{"compound": "4H-carborundum", "space_group": "P63mc", "system": "(V_Si–F_i) defect complex, on the hexagonal site of Si, net spin 0 μB at charge +1 and 1 μB at charge 0", "method": "DD-r2SCAN", "remark": "the same atoms are lower as another defect; the spin is unsure; such values missed their lab check", "vertical emission energy for radiative electron capture at charge state +1 [eV]": 2.82, "E_opt (vertical), hole photoionization to the valence band from charge +1 [eV]": 0.68}
{"compound": "hexagonal gallium(III) nitride", "system": "(Mn_Ga–S_N) defect complex, net spin 4 μB at charge +1 and 5 μB at charge 0, in a metastable form at charge +1", "method": "hybrid DFT (HSE06)", "remark": "such energies were too low in their lab check", "vertical emission energy for radiative electron capture at charge state +1 [eV]": 1.30, "vertical photoionization energy for electron emission from charge state 0 [eV]": 2.70, "vertical emission energy for radiative hole capture at charge state 0 [eV]": 0.51, "E_opt (vertical), hole photoionization to the valence band from charge +1 [eV]": 1.91}
{"compound": "diamond cubic elemental silicon", "system": "(Sn_Si–F_i) defect complex, net spin 1 μB at charge 0 and 0 μB at charge -1, in a metastable form at charge 0", "method": "hybrid DFT (HSE06)", "remark": "one charge is never the lowest (negative U); such energies were too low in their lab check", "vertical emission energy for radiative electron capture at charge state 0 [eV]": 0.68, "vertical photoionization energy for electron emission from charge state -1 [eV]": 1.03, "vertical emission energy for radiative hole capture at charge state -1 [eV]": 0.11, "E_opt (vertical), hole photoionization to the valence band from charge 0 [eV]": 0.46}
{"compound": "monoclinic zirconium oxide", "system": "Ag_Zr defect, net spin 0 μB at charge -1 and 1 μB at charge -2", "method": "DD-r2SCAN", "remark": "the host also self-traps holes; such values missed their lab check", "vertical emission energy for radiative hole capture at charge state -2 [eV]": 1.14, "E_opt (vertical), hole photoionization to the valence band from charge -1 [eV]": 3.57}
{"compound": "wurtzite aluminium nitride", "space_group": "P63mc", "system": "P_Al defect, net spin 1 μB at charge -1 and 0 μB at charge -2", "method": "hybrid DFT (HSE06)", "remark": "one charge is never the lowest (negative U); such energies were too low in their lab check", "vertical emission energy for radiative electron capture at charge state -1 [eV]": 0.12, "vertical photoionization energy for electron emission from charge state -2 [eV]": 1.98, "vertical emission energy for radiative hole capture at charge state -2 [eV]": 3.61, "E_opt (vertical), hole photoionization to the valence band from charge -1 [eV]": 5.48}
{"compound": "rutile stannic oxide", "space_group": "P42/mnm", "system": "C_O defect, net spin 1 μB at charge +5 and 0 μB at charge +4, in a metastable form at charge +4", "method": "DD-r2SCAN", "remark": "it has rearranged away from the named sites; one charge is never the lowest (negative U); the same atoms are lower as another defect; an unsure charge correction; such values missed their lab check", "vertical emission energy for radiative electron capture at charge state +5 [eV]": 1.28, "vertical photoionization energy for electron emission from charge state +4 [eV]": 3.14, "vertical emission energy for radiative hole capture at charge state +4 [eV]": 0.85, "E_opt (vertical), hole photoionization to the valence band from charge +5 [eV]": 2.71}
{"compound": "hexagonal La2O3", "space_group": "P-3m1", "system": "interstitial O, net spin 1 μB at charge +1 and 0 μB at charge 0", "method": "HISS", "remark": "one charge is never the lowest (negative U); such values missed their lab check", "vertical emission energy for radiative electron capture at charge state +1 [eV]": 3.54}
{"compound": "monoclinic hafnium dioxide", "system": "(N_O–V_O) defect complex, on the O site with 4 Hf neighbours at a mean 2.20 Å and the O site with 3 Hf neighbours at a mean 2.08 Å, net spin 0 μB at charge +1 and 1 μB at charge 0", "method": "HISS", "remark": "the host also self-traps holes; such values missed their lab check", "vertical emission energy for radiative hole capture at charge state 0 [eV]": 3.40, "E_opt (vertical), hole photoionization to the valence band from charge +1 [eV]": 5.91}